Simulation summary

La₆Sn₂SbTe₃ (C2/m)
functional: r2SCAN+rVV10
ΔHf: -1.53 eV per atom

Ag₂Cr₃TaS₈ (P2/m)
functional: r²SCAN
ΔHf: -0.87 eV per atom